DFT-PBEsol run on Ga3PtTa2 (R-3m) finished: C33 = 380.8 GPa, C44 = 97.58 GPa, Hill-averaged Poisson ratio = 0.294, aggregate compressional wave velocity V_P = 4.833 km s⁻¹, polycrystalline transverse sound velocity = 2.612 km s⁻¹, Debye temperature from elastic constants = 350.1 K
DFT-HSE06 run on MoV2N3 (R32) finished: C33 = 972.2 GPa, C44 = 263.2 GPa, Hill-averaged Poisson ratio = 0.204, aggregate compressional wave velocity V_P = 10.14 km s⁻¹, polycrystalline transverse sound velocity = 6.179 km s⁻¹, Debye temperature from elastic constants = 983.4 K
HSEsol run on Cs2RhF5 (P4/mmm) finished: C33 = 136.2 GPa, C44 = 12.41 GPa, maximum phonon frequency at Γ (simulation cell) = 542.9 cm⁻¹, Hill-averaged Poisson ratio = 0.263, aggregate compressional wave velocity V_P = 3.243 km s⁻¹, polycrystalline transverse sound velocity = 1.838 km s⁻¹
DFT-PBEsol run on WGeSi (P4/mmm) finished: C33 = 463.0 GPa, C44 = 181.6 GPa, ħω_p (directional average) = 2.868 eV, bare in-plane plasma frequency ω_p,ab = 2.593 eV, intraband plasma frequency ω_p (E ∥ c) = 3.350 eV, (ρλ)_avg over directions = 38.44 10⁻¹⁶ Ω m²
DFT-PBEsol run on CaO (P63/mmc) finished: C33 = 205.0 GPa, C44 = 61.68 GPa, Hill-averaged Poisson ratio = 0.333 [expt.: CaO (Fm-3m): Poisson's ratio = 0.21 (polycrystal, 298 K)]
DFT-PBEsol run on CuCaAsN (P4/nmm) finished: C33 = 212.3 GPa, C44 = 49.18 GPa, Hill-averaged Poisson ratio = 0.297, aggregate compressional wave velocity V_P = 5.431 km s⁻¹, polycrystalline transverse sound velocity = 2.918 km s⁻¹, Debye temperature from elastic constants = 389.9 K
DFT-PBEsol run on AlAu2Ti (P6_3/mmc) finished: C33 = 260.8 GPa, C44 = 47.60 GPa, Hill-averaged Poisson ratio = 0.338, aggregate compressional wave velocity V_P = 4.447 km s⁻¹, polycrystalline transverse sound velocity = 2.200 km s⁻¹, Debye temperature from elastic constants = 286.1 K
DFT-PBEsol run on Ir2InGa (P4/mmm) finished: C33 = 285.9 GPa, C44 = 79.95 GPa, Hill-averaged Poisson ratio = 0.339, aggregate compressional wave velocity V_P = 4.560 km s⁻¹, polycrystalline transverse sound velocity = 2.252 km s⁻¹, Debye temperature from elastic constants = 304.3 K
DFT-HSE06 run on Y3CoAl3Sn2 (P-62m) finished: C33 = 166.7 GPa, C44 = 87.58 GPa, Hill-averaged Poisson ratio = 0.204, aggregate compressional wave velocity V_P = 5.462 km s⁻¹, polycrystalline transverse sound velocity = 3.332 km s⁻¹, Debye temperature from elastic constants = 395.8 K
DFT-PBEsol run on Ga6NbTi (P4/mmm) finished: C33 = 246.2 GPa, C44 = 89.30 GPa, Hill-averaged Poisson ratio = 0.199, aggregate compressional wave velocity V_P = 5.766 km s⁻¹, polycrystalline transverse sound velocity = 3.536 km s⁻¹, Debye temperature from elastic constants = 467.9 K
DFT-PBEsol run on CaTe2 (I4/mcm) finished: C33 = 59.22 GPa, C44 = 23.39 GPa, Hill-averaged Poisson ratio = 0.262
DFT-PBEsol run on CsSrBiBr6 (P312) finished: C33 = 7.58 GPa, C44 = 4.42 GPa, Hill-averaged Poisson ratio = 0.347, aggregate compressional wave velocity V_P = 1.864 km s⁻¹, polycrystalline transverse sound velocity = 0.901 km s⁻¹, Debye temperature from elastic constants = 85.60 K
DFT-PBEsol run on Cu2Ti3 (I4/mmm) finished: C33 = 172.2 GPa, C44 = 87.74 GPa, Hill-averaged Poisson ratio = 0.318, aggregate compressional wave velocity V_P = 5.825 km s⁻¹, polycrystalline transverse sound velocity = 3.012 km s⁻¹, Debye temperature from elastic constants = 413.0 K [expt.: Cu0.4Ti0.6 (alloy, amorphous): Debye temperature = 306 K (calorimetric, melt-spun ribbon, from low-temperature T^3 term, pulse calorimetry)]
HSE12+SOC run on ZrCs2Cl6 (P-3m1) finished: C33 = 13.53 GPa, C44 = 2.02 GPa, Hill-averaged Poisson ratio = 0.303, aggregate compressional wave velocity V_P = 2.184 km s⁻¹, polycrystalline transverse sound velocity = 1.161 km s⁻¹, Debye temperature from elastic constants = 120.8 K
DFT-PBEsol run on Rb4OCl2 (I4/mmm) finished: C33 = 34.48 GPa, C44 = 5.33 GPa, Hill-averaged Poisson ratio = 0.293, aggregate compressional wave velocity V_P = 2.965 km s⁻¹, polycrystalline transverse sound velocity = 1.605 km s⁻¹, Debye temperature from elastic constants = 165.0 K
DFT-PBEsol run on Pd2TiZrSi4 (P4mm) finished: C33 = 203.2 GPa, C44 = 96.69 GPa, Hill-averaged Poisson ratio = 0.251, aggregate compressional wave velocity V_P = 6.339 km s⁻¹, polycrystalline transverse sound velocity = 3.656 km s⁻¹, Debye temperature from elastic constants = 488.6 K
DFT-PBEsol run on NbTi3C2N2 (P4mm) finished: C33 = 636.4 GPa, C44 = 176.6 GPa, Hill-averaged Poisson ratio = 0.219, aggregate compressional wave velocity V_P = 9.695 km s⁻¹, polycrystalline transverse sound velocity = 5.814 km s⁻¹, Debye temperature from elastic constants = 891.0 K
DFT-PBEsol run on AuGeP2 (I-42d) finished: C33 = 111.3 GPa, C44 = 20.26 GPa, Hill-averaged Poisson ratio = 0.413
DFT-PBEsol run on AgPtCd2 (P4/mmm) finished: C33 = 146.9 GPa, C44 = 52.67 GPa, ħω_p (directional average) = 6.949 eV, bare in-plane plasma frequency ω_p,ab = 6.456 eV, intraband plasma frequency ω_p (E ∥ c) = 7.842 eV, (ρλ)_avg over directions = 11.92 10⁻¹⁶ Ω m²
DFT-HSE06 run on Mo2SrSi2C (P4/mmm) finished: C33 = 243.2 GPa, C44 = 96.10 GPa, Hill-averaged Poisson ratio = 0.205, aggregate compressional wave velocity V_P = 7.254 km s⁻¹, polycrystalline transverse sound velocity = 4.420 km s⁻¹, Debye temperature from elastic constants = 573.1 K
DFT-PBEsol run on Cu3Ru2Mo3 (P-4m2) finished: C33 = 328.9 GPa, C44 = 101.6 GPa, Hill-averaged Poisson ratio = 0.379
DFT-PBEsol run on Ru2SrGeP (I4mm) finished: C33 = 100.3 GPa, C44 = 68.40 GPa, ħω_p (directional average) = 3.918 eV, bare in-plane plasma frequency ω_p,ab = 3.513 eV, intraband plasma frequency ω_p (E ∥ c) = 4.623 eV, (ρλ)_avg over directions = 16.34 10⁻¹⁶ Ω m²
DFT-r2SCAN run on GaCuMg2Te4 (I-42m) finished: C33 = 63.60 GPa, C44 = 23.24 GPa, Hill-averaged Poisson ratio = 0.319, aggregate compressional wave velocity V_P = 3.825 km s⁻¹, polycrystalline transverse sound velocity = 1.971 km s⁻¹, Debye temperature from elastic constants = 210.4 K
DFT-PBEsol run on W3Ta2V (P4/mmm) finished: C33 = 391.4 GPa, C44 = 57.70 GPa, ħω_p (directional average) = 7.666 eV, bare in-plane plasma frequency ω_p,ab = 7.899 eV, intraband plasma frequency ω_p (E ∥ c) = 7.176 eV, (ρλ)_avg over directions = 6.380 10⁻¹⁶ Ω m²